Simulation summary

HSE06 gives CuTaF6 [R-3] a theoretical least direct gap of 2.78 eV.

HSE06 predicts that chalcopyrite BeSnAs2 has a theoretical least direct gap of 1.54 eV and a theoretical band gap with spin-orbit coupling of 1.21 eV.

HSE06 gives BaMg2O3 [Immm] a theoretical least direct gap of 4.93 eV and a theoretical band gap with spin-orbit coupling of 4.71 eV.

HSE06+D3 gives SiSeS [P2_1/c] a theoretical least direct gap of 3.39 eV, a theoretical band gap with spin-orbit coupling of 3.36 eV, a density of 3.31 g/cm³ and an energy above competing phases of 1 meV/atom. In the lab, SiSeS (phase not stated) shows a density of 2.63 g/cm³ (orthorhombic, shock-synthesised).

HSE06+D3 gives chalcopyrite zinc silicon diarsenide [I-42d] a theoretical least direct gap of 1.70 eV, a density of 4.86 g/cm³ and an energy above competing phases of -101 meV/atom. In experiments on it, the smallest direct gap is 2.12 eV (300 K, reflectance spectra) and the density is 4.69 g/cm³ (298 K, pycnometry).

HSE06 predicts that HP-bismuth sesquioxide has a theoretical least direct gap of 2.73 eV, a density of 9.48 g/cm³ and an energy above competing phases of 51 meV/atom. When Bi2O3 (bismite, P21/c) is measured, the density is 9200 kg/m³ (298 K). When Bi2O3 (β, tetragonal, P-421c) is measured, the band gap is 2.58 eV.

HSE06 predicts that S4N2 (tetrasulphur dinitride) [P4_2nm] has a theoretical least direct gap of 2.43 eV.

HSE06 gives SrCaYRuO6 [P2_1] a theoretical least direct gap of 2.65 eV.

HSE06 predicts that Na2SiTeO6 [R3] has a theoretical least direct gap of 5.40 eV and a theoretical band gap with spin-orbit coupling of 5.26 eV.

HSE06 predicts that Ti3O3N2 [Cmcm] has a theoretical least direct gap of 2.90 eV, a density of 4.03 g/cm³ and an energy above competing phases of 13 meV/atom.

HSE06 predicts that CsSc2Cl7 [P2_1/m] has a theoretical least direct gap of 4.81 eV.

r²SCAN+rVV10 predicts that Hg2Cd2TeSe3 [C2] has a theoretical least direct gap of 0.18 eV.

HSE06 gives Sr3Fe2O5 [Immm] a theoretical least direct gap of 2.31 eV.

HSE06 predicts that Mg3Te2Se [Cc] has a theoretical least direct gap of 3.20 eV and a theoretical band gap with spin-orbit coupling of 2.98 eV.

HSE06 predicts that CaLaCoNbO6 [P21] has a theoretical least direct gap of 3.96 eV.

HSE06 predicts that Ruddlesden-Popper dibarium stannate [I4/mmm] has a theoretical least direct gap of 4.72 eV.

HSE06 predicts that RbCuO2 [Cmcm] has a theoretical least direct gap of 3.41 eV.

HSE06 gives SrV2O5 [Pmmn] a theoretical least direct gap of 3.37 eV, a density of 4.15 g/cm³ and an energy above competing phases of -22 meV/atom.

HSE06 predicts that P2Cl4 (tetrachlorodiphosphine) [P-1] has a theoretical least direct gap of 3.50 eV.

HSE06 gives wolframite-type scandium orthotantalate a theoretical least direct gap of 5.83 eV and a theoretical band gap with spin-orbit coupling of 5.82 eV.

HSE06 predicts that gadolinium titanate pyrochlore has a theoretical least direct gap of 4.49 eV. Measurements on it find a band gap of 3.5 eV (cubic pyrochlore).

HSE06 predicts that YSbS4 [P-1] has a theoretical least direct gap of 2.38 eV and a theoretical band gap with spin-orbit coupling of 2.38 eV.

HSE06 gives AgCdVO4 [Cmcm] a theoretical least direct gap of 3.83 eV.

HSE06 predicts that SrCa2P2 [P-3m1] has a theoretical least direct gap of 2.74 eV.

HSE06 gives Cd4BeTe5 [I-4] a theoretical least direct gap of 1.98 eV.

HSE06 gives Li2SnTe3 [Cc] a theoretical least direct gap of 1.57 eV.

rev-vdW-DF2 predicts that Li3P11 [Cm] has a theoretical least direct gap of 1.43 eV.

HSE06 gives K2Ag4S3 [C2/m] a theoretical least direct gap of 0.96 eV and a density of 4.78 g/cm³.

HSE06 gives Sr2CaF6 [I4/mmm] a theoretical least direct gap of 9.19 eV.

r2SCAN predicts that rocksalt sodium fluoride has a theoretical least direct gap of 7.28 eV. Experiment gives it a band gap of 12.0 eV (298 K, approximate value).

r²SCAN+U predicts that Li2Mn3O7 [P-1] has a theoretical least direct gap of 2.10 eV.

HSE06 predicts that CsMgAs [P4/nmm] has a theoretical least direct gap of 1.88 eV.